DFT results

Zn₄Ni₅Si₂ (Immm), slab: large by RPBE (remark: +0.42 eV and +0.78 eV on other faces) => E_ads(COOH) − E_ads(HCOO) (RPBE) 0.49 eV